First-principles data

Task: estimate the r2SCAN-L result for Ir1 Mg1 Ti1 Zn1 [F$\bar{4}$3m, cubic].
Answer: heat of formation -0.49 eV atom⁻¹